At the DFT-r2SCAN level, cubic Pt4FeTm in F-43m, no. 216 shows an energy of formation of -0.61 eV per atom.

At the DFT-PBEsol level, cubic InMoMn2 in Fm-3m, no. 225 shows a shear modulus of 73 GPa and a Young's modulus of 188 GPa.

At the DFT-r2SCAN level, cubic MoCo3Zn2S8(100) surface in P-43m, no. 215 (ISPIN = 1) shows a surface energy of 1.20 J/m².

According to DFT-r2SCAN, Ru2CuSn in P21/m (no spin) has a volume of 15.4 Å³ per atom.

According to r2SCAN+rVV10, hexagonal Zr5Sc4S9 in P-6m2, no. 187 has a volume of 17.6 Å³ per atom.

According to DFT-r2SCAN, Ba2AgScO4 in P4/mmm has a volume of 17.9 Å³ per atom.

According to DFT-r2SCAN, orthorhombic Mn3ZnS4 in Pmn21, no. 31 has a volume of 21.0 Å³ per atom.

According to r2SCAN+U, tetragonal OsCrO4 in I41md, no. 109 has a volume of 10.4 Å³ per atom.